Calculated properties

Q: What does BEEF-vdW give for tetragonal La2Mg [#139] (external pressure of 1.5 GPa)?
A: The calculated energy gap is 0.0 eV.

Task: estimate the MACE-MPA-0 (machine-learned potential) result for orthorhombic ordered Sn0.5Ge2.5Pb [#25] (-0.75% uniaxial strain parallel to [001]).
Answer: volume per atom 29 Å³/atom

Task: estimate the r2SCAN result for tetragonal CuNi5P [#123].
Answer: ρ_calc 8.310 g/cm^3, mean nearest-neighbour distance 2.292 Å, lattice parameter a 3.549 Å, unit-cell edge length c 6.156 Å and Ni-site bond distance averaged over the first neighbor shell 2.386 Å

Q: What does r2SCAN+D3(BJ)-ATM give for monoclinic benzene (C6H6) [P21/c] (+3% biaxial strain in the (001) plane, other dimensions held) (remark: doubtful)?
A: The directionally averaged hole effective mass (harmonic mean) is 2.847 m0.

Task: estimate the PET-MAD-S 1.6 (machine-learned potential) result for tetragonal Zn3SeTe2 [#119].
Answer: lowest q = 0 optical phonon frequency ν_opt (minus sign if imaginary) 58.47 cm-1

Task: estimate the DD-PBE0 result for monoclinic CdBH5 [#15] ((001) biaxial strain, ε = -1%).
Answer: calculated energy gap 4.3 eV

Task: estimate the HISS result for orthorhombic VLaSrO4 [#42] (remark: doubtful: it includes the strain energy of another functional's geometry).
Answer: energy relative to the Cmmm phase -0.62 meV/atom

Task: estimate the PBEsol result for ZnWO4 [C2].
Answer: energy relative to the P2/c ordering 139.8 meV/atom

Q: What does HSE06 give for La2Ni17 [R-3m]?
A: The DOS within ~0.4 eV of EF is 0.379 states/eV per atom, the electron spin polarization in an energy window around EF is -33.70 % and the max. atomic spin moment ms is 0.915 Bohr magnetons.

Task: estimate the PBEsol result for Zr2Pt2GaAl [P-6m2] (+4.5% shear strain between [1-100] and [0001]).
Answer: DOS within ~0.2 eV of EF 0.540 states/eV per atom, energy relative to the unstrained structure 4.158 meV/atom and shear stress σs 1.903 GPa

Task: estimate the PET-OMat-S (machine-learned potential) result for UNiSn5 [P4/mmm].
Answer: lowest q = 0 optical phonon frequency ν_opt (minus sign if imaginary) 45.97 cm-1

Task: estimate the HSE06 result for tetragonal YCaSeS [#99].
Answer: volume per atom 23 Å³/atom

Q: What does HSE06 give for LiTlTe2 [I-42d]?
A: The calculated energy gap is 1.5 eV.

Q: What does r2SCAN give for Cs2NiBi2 [Cmcm] (on the lattice of Cs2PdBi2)?
A: The calculated energy gap is 0.4 eV.

Q: What does PBEsol give for orthorhombic Pd2CoTi3Ge3 [#38] ((001) biaxial strain, ε = +1%)?
A: The DOS within ~0.2 eV of EF is 0.819 states/eV per atom, the energy relative to the unstrained structure is 1.895 meV/atom and the direction-averaged in-plane stress σip (positive for tension) is 2.476 GPa.

Q: What does r2SCAN+D3(BJ) give for Ti4SnS10 [C2/m]?
A: The ρ_calc is 3.490 g/cm^3, the mean nearest-neighbour distance is 2.410 Å, the lattice parameter a is 12.90 Å, the b-axis lattice constant is 3.464 Å, the unit-cell edge length c is 13.43 Å and the β angle of the conventional unit cell is 91.60 °.